DFT results

Hexamethyldisilazane adsorbed on amorphous Si₃N₄ surface with 4.3 NH₂ nm⁻² and 4.3 NH nm⁻² (at a gas pressure of 10 Pa, in a 1.16 nm² simulation cell) was studied in transition-state theory on HSE06-D3(BJ)//r2SCAN+rVV10 (remark: not checked against measurements; one patch of a glass that a learned potential made; the slab has a lower form), where its common logarithm of the fraction of sites occupied by the intact molecule at equilibrium at 250 °C, disregarding reactions equals -5.6.
Within transition-state theory on r2SCAN+rVV10, tetrakis(tert-butoxo)hafnium adsorbed on bare Pt(111) (1.67 nm² cell, gas at 10 Pa) (remark: its electronic state is in doubt) is found to have a common logarithm of the fraction of sites occupied by the intact molecule at equilibrium at 250 °C, disregarding reactions of 0.0.
SnCl4 adsorbed on Si(100)-2×1:H, with a single H on every dimer atom (at a gas pressure of 10 Pa, in a 1.18 nm² simulation cell) was studied in transition-state theory on rev-vdW-DF2//r2SCAN+rVV10 (remark: not checked against measurements), where its common logarithm of the fraction of sites occupied by the intact molecule at equilibrium at 250 °C, disregarding reactions equals -9.5.
Dicarbonyl(cyclopentadienyl)cobalt adsorbed on a full inhibitor layer of butanethiol (bound by BuSH → C4H9S* + ½ H2; 5.7 per nm²), less one molecule per cell, on Ru(0001) (clean surface) (at a gas pressure of 10 Pa, in a 1.57 nm² simulation cell) was studied in transition-state theory on optB88-vdW//r2SCAN+rVV10 (remark: not checked against measurements; it binds more strongly between the inhibitors; rates may be too high at low temperature; with estimated vibrations), where its common logarithm of the fraction of sites occupied by the intact molecule at equilibrium at 250 °C, disregarding reactions equals -6.9.
PCl3 adsorbed on methylated a-SiO₂ (SiOCH model) with 2.8 Si-CH₃ and 1.4 OH per nm² (at a gas pressure of 10 Pa, in a 1.45 nm² simulation cell) was studied in transition-state theory on optB88-vdW//r2SCAN+rVV10 (remark: not checked against measurements; one patch of a glass that a learned potential made; the slab may have a lower form), where its common logarithm of the fraction of sites occupied by the intact molecule at equilibrium at 250 °C, disregarding reactions equals -6.1.
Tricarbonyl(trimethylenemethane)ruthenium adsorbed on a full inhibitor layer of aniline (bound by aniline + OH* → C6H6N* + H2O; 3.9 per nm²) on amorphous Ta2O5 with 4.7 OH per nm² (1.27 nm² cell, gas at 10 Pa) was studied in transition-state theory on r2SCAN+rVV10 (remark: not checked against measurements; one patch of a glass that a learned potential made; the slab has a lower form; with estimated vibrations), where its common logarithm of the fraction of sites occupied by the intact molecule at equilibrium at 250 °C, disregarding reactions equals -9.0.
Within transition-state theory on HSE06-D3(BJ)//r2SCAN+rVV10, MoO2Cl2 adsorbed on a full inhibitor layer of (dimethylamino)trimethylsilane (bound by SiMe3(NMe2) + H* → SiC3H9* + C2H7N; 2.7 per nm²), less one molecule per cell, on OH-terminated a-WO₃ (4.1 OH/nm²) as a model for tungsten native oxide (at a gas pressure of 10 Pa, in a 1.46 nm² simulation cell) (remark: not checked against measurements; one patch of a glass that a learned potential made; with estimated vibrations) is found to have a common logarithm of the fraction of sites occupied by the intact molecule at equilibrium at 400 °C, disregarding reactions of -7.4.
Within transition-state theory on HSE06-D3(BJ)//r2SCAN+rVV10, H2 adsorbed on AlN(0001), with NH2 on three in four of the top Al atoms and NH3 on the rest, carrying the product of N-H* + Ru(EtCp)2 → N-Ru(EtCp)* + EtCpH (1.00 nm² cell, gas at 10 Pa) (remark: not checked against measurements; the polar slab has an unscreened field; the precursor's own reaction is doubtful; the reference surface relaxed to a lower form) is found to have a common logarithm of the fraction of sites occupied by the intact molecule at equilibrium at 250 °C, disregarding reactions of -7.2.
(dimethylamino)dimethyl(3,3,3-trifluoropropyl)silane adsorbed on non-crystalline Al₂O₃ with 7.2 surface OH groups per square nanometer (at a gas pressure of 10 Pa, in a 1.11 nm² simulation cell) was studied in transition-state theory on r2SCAN+rVV10 (remark: not checked against measurements; one patch of a glass that a learned potential made; the slab has a lower form), where its common logarithm of the fraction of sites occupied by the intact molecule at equilibrium at 250 °C, disregarding reactions equals -4.3.
(1-ethyl-1,4-cyclohexadiene)(ethylbenzene)ruthenium adsorbed on Mo(110) (clean surface) (at a gas pressure of 10 Pa, in a 1.12 nm² simulation cell) was studied in transition-state theory on r2SCAN+rVV10 (remark: crowded by its periodic images; the adsorbed molecule has a nearly broken bond), where its common logarithm of the fraction of sites occupied by the intact molecule at equilibrium at 250 °C, disregarding reactions equals 0.0.
Within transition-state theory on r2SCAN+rVV10, HfI4 adsorbed on a full inhibitor layer of acetic acid (bound by AcOH → C2H3O2* + ½ H2; 6.7 per nm²) on Cu(111) (clean surface) (at a gas pressure of 10 Pa, in a 1.48 nm² simulation cell) (remark: not checked against measurements; with estimated vibrations) is found to have a common logarithm of the fraction of sites occupied by the intact molecule at equilibrium at 250 °C, disregarding reactions of -10.6.
Hf(NO3)4 adsorbed on TiN (100), bare (at a gas pressure of 10 Pa, in a 1.16 nm² simulation cell) was studied in transition-state theory on rev-vdW-DF2//r2SCAN+rVV10 (remark: not checked against measurements; a lower, reacted state exists; the adsorbed molecule has a nearly broken bond), where its common logarithm of the fraction of sites occupied by the intact molecule at equilibrium at 250 °C, disregarding reactions equals 0.0.